| Formula | Symmetry | Functional | ε1 at 633 nm | ε2 at 633 nm |
|---|---|---|---|---|
| tetragonal Cd1 Pt1 | P4/mmm, tetragonal | DFT-r2SCAN | -5.9 | 15 |